Simulation summary

Within DFT (r2SCAN), Mg₂TaN₃ [Imm2, #44] is found to have a density of 7.22 g/cm³, an energy relative to competing phases of 16 meV per atom and a cohesive energy E_c of 5.60 eV per atom.

Within anisotropic Eliashberg theory in PBEsol, with spin-orbit coupling, NaCl-type PaAs is found to have an anisotropic Migdal–Eliashberg critical temperature T_c with spin–orbit coupling (SOC) of 0.0 K.

Within DFT (r2SCAN), CsUVO6 [Pbcm] (remark: without LO-TO splitting) is found to have a maximum zone-center phonon frequency (no LO-TO splitting) of 1018 1/cm.

NaLiAuIn [F4̄3m, #216] was studied in DFT (r2SCAN), where its density equals 7.38 g/cm³, its energy relative to competing phases equals 54 meV per atom, its cohesive energy E_c equals 2.49 eV per atom and its D(E_F) equals 0.34 per eV per atom.

Within DFT (r2SCAN), Sn₃Sb₅ [P3̄m1, #164] is found to have a current spin polarization (I_maj − I_min)/(I_maj + I_min) of 0.0 %, an ω_p,min over all directions of 2.55 eV, a ħω_p (largest principal component) of 3.98 eV, a ρλ product of 26.0 10⁻¹⁶ Ω m², a ρ × λ (best axis) of 21.2 10⁻¹⁶ Ω m² and a product of bulk resistivity and mean free path along the least favourable axis of 46.8 10⁻¹⁶ Ω m².

InSiHS [P3̄m1, #164] was studied in r2SCAN+rVV10, averaged at 300 K, where its direction-averaged hole mass equals 0.50 m_0.

Within PBEsol, Reuss's bound at 300 K, BaSr [Pm-3m] is found to have a PBEsol Reuss bulk modulus K_R at 300 K of 10.1 GPa.

Within r2SCAN+rVV10, CsPb3Sn2 [P-3m1] is found to have a net magnetic moment μ of 0.0 μ_B/atom.